DFT results

cubic BN (F-43m) with Si on 6.25% of the N sites (5.3×10²¹ cm⁻³), periodic array of neutral dopants, at the undoped r2SCAN lattice, site symmetry -43m, no spin-orbit coupling
functional: HSE06 on r2SCAN geometries
remark: not checked against measurements; another form is close in energy, and other methods may prefer it; its carriers are neither clearly free nor bound; the valence band edge is ill-defined
calculated average majority-spin Si p-level energy in the gap above the valence-band edge: 1.19 eV
calculated onset of the majority-spin Si p-derived gap state above the VBM: 1.02 eV
calculated majority-spin Si p gap-level top, E − E_VBM: 1.28 eV
occupied fraction of the majority-spin Si p-derived defect level in the energy gap: 100 %
localisation on Si of the majority-spin Si p defect level in the gap: 28 %

cubic BN (F-43m) with Si on 3.12% of the N sites (2.7×10²¹ cm⁻³), periodic array of neutral dopants, at the undoped r2SCAN lattice, site symmetry 3m, no spin-orbit coupling
functional: TASK on r2SCAN geometries
remark: not checked against measurements; another form is close in energy, and other methods may prefer it
calculated average majority-spin Si p-level energy in the gap above the valence-band edge: 1.81 eV
calculated onset of the majority-spin Si p-derived gap state above the VBM: 1.31 eV
calculated majority-spin Si p gap-level top, E − E_VBM: 2.12 eV
occupied fraction of the majority-spin Si p-derived defect level in the energy gap: 100 %
localisation on Si of the majority-spin Si p defect level in the gap: 26 %